Computed values

Calculations on La2O3 (space group #62) with r2SCAN yield a calculated density of 6.80 g cm⁻³ and an E_coh of 6.86 eV atom⁻¹. Experimentally, La2O3 (P-3m1) has a density of 6500 kg/m³ and a cohesive energy of 7.052 eV per atom (heats of formation).
Calculations on Zr6Pt7Ga16 (space group Fm-3m) with r2SCAN yield a calculated density of 10.27 g cm⁻³, a formation energy ΔEcp relative to the most competing phases of 130 meV atom⁻¹, an E_coh of 4.77 eV atom⁻¹ and a DOS at EF of 0.53 per eV per atom.
With r2SCAN, we obtain for Hf2Rh5Ga (space group #55) a calculated density of 12.96 g cm⁻³, a formation energy ΔEcp relative to the most competing phases of -67 meV atom⁻¹, an E_coh of 6.29 eV atom⁻¹ and a DOS at EF of 0.55 per eV per atom.
With r2SCAN+rVV10, we obtain for GeCl2 (space group #164) a calculated density of 3.13 g cm⁻³, a formation energy ΔEcp relative to the most competing phases of 93 meV atom⁻¹ and an E_coh of 3.10 eV atom⁻¹.
Calculations on Ti2MnCu2Zn2 (space group I4/mmm) with r2SCAN yield a calculated density of 7.26 g cm⁻³, a formation energy ΔEcp relative to the most competing phases of 70 meV atom⁻¹, an E_coh of 3.47 eV atom⁻¹ and a DOS at EF of 0.41 per eV per atom.
With r2SCAN+rVV10, we obtain for LaBi5Sb2S12 (space group P21/m) a calculated density of 6.03 g cm⁻³, a formation energy ΔEcp relative to the most competing phases of 18 meV atom⁻¹ and an E_coh of 3.64 eV atom⁻¹.
Calculations on PbCd2S3 (space group #164) with r2SCAN+rVV10 yield a calculated density of 6.67 g cm⁻³, a formation energy ΔEcp relative to the most competing phases of 35 meV atom⁻¹ and an E_coh of 3.21 eV atom⁻¹.
Calculations on NaZrNbSi2As2 (space group Pmm2) (no spin) with r2SCAN yield a calculated density of 4.95 g cm⁻³, an E_coh of 4.73 eV atom⁻¹ and a DOS at EF of 0.244 per eV per atom.
With r2SCAN+U+rVV10, we obtain for VWO5 (space group P4/n) a calculated density of 5.80 g cm⁻³ and a formation energy ΔEcp relative to the most competing phases of 57 meV atom⁻¹.
With r2SCAN+rVV10, we obtain for HgCdBe3Se5 (space group #9) a calculated density of 5.82 g cm⁻³, a formation energy ΔEcp relative to the most competing phases of 39 meV atom⁻¹ and an E_coh of 3.44 eV atom⁻¹.
Calculations on Rb3LiZn2Mo4O16 (space group I-42d) with r2SCAN yield a calculated density of 4.10 g cm⁻³, a formation energy ΔEcp relative to the most competing phases of -1 meV atom⁻¹ and an E_coh of 5.04 eV atom⁻¹.
Calculations on Al2(CN2)3 (space group #12) with r2SCAN yield a calculated density of 2.49 g cm⁻³, a formation energy ΔEcp relative to the most competing phases of 96 meV atom⁻¹ and an E_coh of 5.84 eV atom⁻¹.
Calculations on InO (space group #139) with rev-vdW-DF2 yield a calculated density of 7.42 g cm⁻³, a formation energy ΔEcp relative to the most competing phases of 92 meV atom⁻¹ and a DOS at EF of 0.03 per eV per atom.
With r2SCAN, we obtain for Sr5LaV2O7N3 (space group #4) a calculated density of 5.06 g cm⁻³, a formation energy ΔEcp relative to the most competing phases of 9 meV atom⁻¹ and an E_coh of 5.73 eV atom⁻¹.
Calculations on ScTi5NbN7 (space group R-3m) with PBEsol yield a calculated density of 5.83 g cm⁻³, a formation energy ΔEcp relative to the most competing phases of 26 meV atom⁻¹ and a DOS at EF of 0.32 per eV per atom.
With r2SCAN+rVV10, we obtain for NaGaGeSe4 (space group #82) a calculated density of 4.21 g cm⁻³, a formation energy ΔEcp relative to the most competing phases of 24 meV atom⁻¹ and an E_coh of 3.42 eV atom⁻¹.
Calculations on Mn5Ge3 (space group #193) with r2SCAN yield a calculated density of 7.28 g cm⁻³, a formation energy ΔEcp relative to the most competing phases of -31 meV atom⁻¹, an E_coh of 3.66 eV atom⁻¹ and a DOS at EF of 0.41 per eV per atom.
With r2SCANh, we obtain for Cu14MgHg6In13BS35 (space group #1) a calculated density of 5.22 g cm⁻³ and a formation energy ΔEcp relative to the most competing phases of 28 meV atom⁻¹.
Calculations on MAX-phase V2GaN with r2SCAN yield a calculated density of 6.61 g cm⁻³, an E_coh of 5.11 eV atom⁻¹ and a DOS at EF of 0.678 per eV per atom.
Calculations on InAl2P3 (space group #9) with r2SCAN yield a calculated density of 3.29 g cm⁻³, a formation energy ΔEcp relative to the most competing phases of 3 meV atom⁻¹ and an E_coh of 3.92 eV atom⁻¹.
With r2SCAN, we obtain for Al8NbMo3N16H8 (space group #194) a calculated density of 3.98 g cm⁻³, a formation energy ΔEcp relative to the most competing phases of 67 meV atom⁻¹, an E_coh of 5.07 eV atom⁻¹ and a DOS at EF of 0.04 per eV per atom.
Calculations on ScInTe2 (space group I4/mcm) with r2SCAN+rVV10 yield a calculated density of 5.29 g cm⁻³, a formation energy ΔEcp relative to the most competing phases of 212 meV atom⁻¹ and an E_coh of 3.77 eV atom⁻¹.
Calculations on La3Co4Si2B2Br (space group Amm2) with r2SCAN yield a calculated density of 6.32 g cm⁻³, a formation energy ΔEcp relative to the most competing phases of 47 meV atom⁻¹, an E_coh of 5.19 eV atom⁻¹ and a DOS at EF of 0.50 per eV per atom.
With r2SCAN, we obtain for CoRuPd (space group R-3m) a calculated density of 11.21 g cm⁻³, a formation energy ΔEcp relative to the most competing phases of 193 meV atom⁻¹, an E_coh of 4.86 eV atom⁻¹ and a DOS at EF of 1.11 per eV per atom.